Computed values

formula, space group, case, method, remark, ⁶⁹Ga isotropic hyperfine coupling [MHz], Ga-69 dipolar hyperfine constant A_dip (A∥ = A_iso + 2A_dip) [MHz]
wurtzite GaN, No. 186, "(F_i–Mg_Ga) defect complex, charge -1, spin 1/2, about Cs symmetry, nucleus: Ga with 4 N at 1.95 to 1.96 Å, 2.7 Å from the atom with the most spin", HSE06, the isotropic part lacks core polarization, -24.7, 0.72
beta-Ga2O3, -, "(S_O–Mg_Ga) defect complex, charge 0, spin 1/2, on the O site with 3 Ga at a mean 1.91 Å and the Ga site with 6 O at a mean 2.00 Å, about C1 symmetry, nucleus: Ga with 4 O at 1.82 to 1.88 Å, 2.89 Å from the atom with the most spin", DD-PBE0 on HSE06 geometries, this charge is never the stable one; the isotropic part lacks core polarization, -36.7, -0.95